Ag2InGaGeO6 (space group C2) was studied in SCAN, where its calculated band gap equals 1.08 eV.
Ta3WO6 (space group R3) was studied in HSE12, where its calculated band gap equals 0.00 eV.
Within AK13, Na2LiWO3F3 (space group R3, no. 146) is found to have a calculated band gap of 5.13 eV.
Within PBEsol+DMFT, WTaMo4 (space group Cmmm) is found to have a calculated band gap of 0.00 eV.